Calculated properties

- ordered Ga0.5Al0.5PO4 (space group C2): DFT-r2SCAN (remark: signs depend on the cell's orientation) piezoelectric matrix element e34 (stress-charge form) 0.03 C/m2, piezoelectric matrix element e36 (stress-charge form) -0.09 C/m2
- O11 Sr6 Ta2 (space group P1): DFT-r2SCAN (remark: signs depend on the cell's orientation) piezoelectric matrix element e31 (stress-charge form) -0.03 C/m2, piezoelectric matrix element e32 (stress-charge form) 0.04 C/m2, piezoelectric matrix element e33 (stress-charge form) -0.03 C/m2, piezoelectric matrix element e34 (stress-charge form) 0.01 C/m2, piezoelectric matrix element e35 (stress-charge form) 0.04 C/m2, piezoelectric matrix element e36 (stress-charge form) -0.03 C/m2
- MgZnS2 (space group Cm): DFT-r2SCAN (remark: signs depend on the cell's orientation) piezoelectric matrix element e11 (stress-charge form) 0.24 C/m2, piezoelectric matrix element e12 (stress-charge form) -0.08 C/m2, piezoelectric matrix element e13 (stress-charge form) -0.15 C/m2, piezoelectric matrix element e15 (stress-charge form) 0.10 C/m2, piezoelectric matrix element e24 (stress-charge form) -0.24 C/m2, piezoelectric matrix element e26 (stress-charge form) -0.10 C/m2
- ordered Mg0.5Cd0.5SiAs2 (space group I-4): DFT-r2SCAN (remark: signs depend on the cell's orientation) piezoelectric matrix element e14 (stress-charge form) 0.11 C/m2, piezoelectric matrix element e15 (stress-charge form) 0.03 C/m2, piezoelectric matrix element e31 (stress-charge form) 0.06 C/m2, piezoelectric matrix element e36 (stress-charge form) 0.04 C/m2
- BaFeTeO6 (space group P312): r2SCAN+U and HSE06 (remark: signs depend on the cell's orientation) piezoelectric matrix element e14 (stress-charge form) -0.09 C/m2, piezoelectric matrix element e22 (stress-charge form) -0.52 C/m2
- V3W(PO4)6 (space group P1): r2SCAN+U and HSE06 (remark: signs depend on the cell's orientation) piezoelectric matrix element e11 (stress-charge form) 0.45 C/m2, piezoelectric matrix element e12 (stress-charge form) -0.08 C/m2, piezoelectric matrix element e13 (stress-charge form) 0.16 C/m2, piezoelectric matrix element e14 (stress-charge form) 0.04 C/m2, piezoelectric matrix element e15 (stress-charge form) 0.01 C/m2, piezoelectric matrix element e16 (stress-charge form) 0.03 C/m2
- Al1 Hf2 Pd2 Sb1 (space group I-42d): DFT-r2SCAN (remark: signs depend on the cell's orientation) piezoelectric matrix element e14 (stress-charge form) -0.31 C/m2, piezoelectric matrix element e36 (stress-charge form) -0.27 C/m2
- Cu2 S3 Si1 (space group Imm2): DFT-r2SCAN (remark: signs depend on the cell's orientation) piezoelectric matrix element e15 (stress-charge form) 0.20 C/m2, piezoelectric matrix element e24 (stress-charge form) 0.09 C/m2, piezoelectric matrix element e31 (stress-charge form) 0.27 C/m2, piezoelectric matrix element e32 (stress-charge form) 0.12 C/m2, piezoelectric matrix element e33 (stress-charge form) 0.05 C/m2
- ordered W0.5Mo0.5Te1.5Se0.5 (space group P-6m2): r2SCAN+rVV10 and r2SCAN (remark: signs depend on the cell's orientation) piezoelectric matrix element e22 (stress-charge form) 0.12 C/m2
- H1 Se1 Y1 (space group P-6m2): DFT-r2SCAN (remark: signs depend on the cell's orientation) piezoelectric matrix element e22 (stress-charge form) 0.30 C/m2
- Gd2 Ge2 O7 (space group P1): r2SCAN and HSE06 (remark: signs depend on the cell's orientation) piezoelectric matrix element e21 (stress-charge form) -0.02 C/m2, piezoelectric matrix element e22 (stress-charge form) -0.14 C/m2, piezoelectric matrix element e23 (stress-charge form) 0.44 C/m2, piezoelectric matrix element e24 (stress-charge form) -0.03 C/m2, piezoelectric matrix element e25 (stress-charge form) -0.01 C/m2, piezoelectric matrix element e26 (stress-charge form) 0.24 C/m2
- Mg1 O6 V3 (space group P1): r2SCAN+U and HSE06 (remark: signs depend on the cell's orientation) piezoelectric matrix element e11 (stress-charge form) 0.07 C/m2, piezoelectric matrix element e12 (stress-charge form) -0.30 C/m2, piezoelectric matrix element e13 (stress-charge form) 0.02 C/m2, piezoelectric matrix element e14 (stress-charge form) 0.20 C/m2, piezoelectric matrix element e15 (stress-charge form) 0.10 C/m2, piezoelectric matrix element e16 (stress-charge form) -0.17 C/m2
- Ba1 S2 Sn1 (space group Pm): r2SCAN+rVV10 and r2SCAN (remark: signs depend on the cell's orientation) piezoelectric matrix element e11 (stress-charge form) 0.40 C/m2, piezoelectric matrix element e12 (stress-charge form) -0.08 C/m2, piezoelectric matrix element e13 (stress-charge form) -0.11 C/m2, piezoelectric matrix element e15 (stress-charge form) -0.10 C/m2, piezoelectric matrix element e24 (stress-charge form) -0.30 C/m2, piezoelectric matrix element e26 (stress-charge form) 0.31 C/m2
- orthorhombic perovskite BiInO3 (space group Pna2_1): DFT-r2SCAN (remark: signs depend on the cell's orientation) piezoelectric matrix element e15 (stress-charge form) 0.13 C/m2, piezoelectric matrix element e24 (stress-charge form) -0.54 C/m2, piezoelectric matrix element e31 (stress-charge form) 0.44 C/m2, piezoelectric matrix element e32 (stress-charge form) 0.94 C/m2, piezoelectric matrix element e33 (stress-charge form) 2.87 C/m2
- Co3 Cr1 Se4 (space group P-43m): r2SCAN+U and HSE06 (remark: signs depend on the cell's orientation) piezoelectric matrix element e11 (stress-charge form) 0.61 C/m2, piezoelectric matrix element e12 (stress-charge form) 0.39 C/m2, piezoelectric matrix element e13 (stress-charge form) 0.20 C/m2, piezoelectric matrix element e15 (stress-charge form) 0.58 C/m2, piezoelectric matrix element e24 (stress-charge form) -0.02 C/m2, piezoelectric matrix element e26 (stress-charge form) -0.15 C/m2
- In2 Mg3 S6 (space group R3): r2SCAN+rVV10 and r2SCAN (remark: signs depend on the cell's orientation) piezoelectric matrix element e11 (stress-charge form) -0.01 C/m2, piezoelectric matrix element e14 (stress-charge form) 0.03 C/m2, piezoelectric matrix element e15 (stress-charge form) -0.18 C/m2, piezoelectric matrix element e22 (stress-charge form) 0.00 C/m2, piezoelectric matrix element e31 (stress-charge form) -0.33 C/m2, piezoelectric matrix element e33 (stress-charge form) 0.66 C/m2
- La2 O8 Ti2 Zn1 (space group P-4m2): DFT-r2SCAN (remark: signs depend on the cell's orientation) piezoelectric matrix element e15 (stress-charge form) 0.20 C/m2, piezoelectric matrix element e31 (stress-charge form) 0.13 C/m2
- Bi1 O4 Ta1 (space group Pnc2): DFT-r2SCAN (remark: signs depend on the cell's orientation) piezoelectric matrix element e15 (stress-charge form) 1.80 C/m2, piezoelectric matrix element e24 (stress-charge form) 2.48 C/m2, piezoelectric matrix element e31 (stress-charge form) 1.00 C/m2, piezoelectric matrix element e32 (stress-charge form) 2.21 C/m2, piezoelectric matrix element e33 (stress-charge form) 2.22 C/m2
- Ge4 P4 Ru1 (space group P1): DFT-r2SCAN (remark: signs depend on the cell's orientation) piezoelectric matrix element e31 (stress-charge form) 0.00 C/m2, piezoelectric matrix element e32 (stress-charge form) -0.01 C/m2, piezoelectric matrix element e33 (stress-charge form) 0.11 C/m2, piezoelectric matrix element e34 (stress-charge form) 0.04 C/m2, piezoelectric matrix element e35 (stress-charge form) -0.09 C/m2, piezoelectric matrix element e36 (stress-charge form) 0.06 C/m2
- cristobalite-type BPO4 (space group I-4): DFT-r2SCAN (remark: signs depend on the cell's orientation) piezoelectric matrix element e14 (stress-charge form) 0.03 C/m2, piezoelectric matrix element e15 (stress-charge form) 0.16 C/m2, piezoelectric matrix element e31 (stress-charge form) 0.25 C/m2, piezoelectric matrix element e36 (stress-charge form) 0.30 C/m2
- S1 Te1 (space group P1): r2SCAN+rVV10 and r2SCAN (remark: signs depend on the cell's orientation) piezoelectric matrix element e31 (stress-charge form) 0.14 C/m2, piezoelectric matrix element e32 (stress-charge form) -0.11 C/m2, piezoelectric matrix element e33 (stress-charge form) -0.01 C/m2, piezoelectric matrix element e34 (stress-charge form) 0.19 C/m2, piezoelectric matrix element e35 (stress-charge form) -0.35 C/m2, piezoelectric matrix element e36 (stress-charge form) -0.11 C/m2
- Se2 Te1 (space group P1): r2SCAN+rVV10 and r2SCAN (remark: signs depend on the cell's orientation) piezoelectric matrix element e11 (stress-charge form) 0.99 C/m2, piezoelectric matrix element e12 (stress-charge form) 0.30 C/m2, piezoelectric matrix element e13 (stress-charge form) -0.72 C/m2, piezoelectric matrix element e14 (stress-charge form) -0.13 C/m2, piezoelectric matrix element e15 (stress-charge form) -0.07 C/m2, piezoelectric matrix element e16 (stress-charge form) 0.04 C/m2
- Ag2BeSiTe4 (space group I-4): r2SCAN+rVV10 and r2SCAN (remark: signs depend on the cell's orientation) piezoelectric matrix element e14 (stress-charge form) 0.15 C/m2, piezoelectric matrix element e15 (stress-charge form) 0.00 C/m2, piezoelectric matrix element e31 (stress-charge form) -0.02 C/m2, piezoelectric matrix element e36 (stress-charge form) -0.07 C/m2
- B1 O9 Pr3 W1 (space group P6_3): DFT-r2SCAN (remark: signs depend on the cell's orientation) piezoelectric matrix element e14 (stress-charge form) -0.16 C/m2, piezoelectric matrix element e15 (stress-charge form) 0.46 C/m2, piezoelectric matrix element e31 (stress-charge form) 0.52 C/m2, piezoelectric matrix element e33 (stress-charge form) 0.70 C/m2